Simulation summary

When orthorhombic BaAu (No. 62) is calculated with N12-SX, the electronic density of states near the Fermi level (within about 0.2 eV) is 0.433 states/eV per atom.